Calculated properties

Crystal; System; Theory; Remark; Net s spin on the atom (in its PAW sphere) [electrons]; Net p spin on the atom (in its PAW sphere) [electrons]; Net d spin on the atom (in its PAW sphere) [electrons]
amorphous InGaZnO4; "In atom (neighbours O at 2.01, 2.11, 2.20, 2.22 and 2.30 Å; nearest metal Ga at 3.13 Å; 4.67 Å from the defect) at an O vacancy (charge +1; the missing O was bonded to 1 In, 1 Ga and 1 Zn; nearest metals Ga at 1.9 Å, Zn at 2.3 Å, In at 2.5 Å, Zn at 3.2 Å and In at 3.4 Å)"; LAK on r²SCAN geometries; "a learned potential made the glass; it may ionize in a larger cell; this form is never the stable one in HSE06"; 0.005; 0.003; 0.001